Simulation summary

Crystal, Case, Method, Remark, E_pot relative to the resting slab plus the isolated projectile [eV]
"hydroxylated monoclinic HfO2(-111), with 2.3 terminal OH and 2.3 bridging OH per nm², after 3.1 exchanges per nm² of OH for Cl", "one impact of a neutral 25 eV Ar atom, incident along the normal, on a line that passes 0.33 Å from Hf 1.4 Å below the top and 1.66 Å from O 0.9 Å below the top, slab at 0 K, at the moment of the greatest force on the projectile", RPBE on r²SCAN geometries, "not checked against measurements; one trajectory, not a mean", 21.39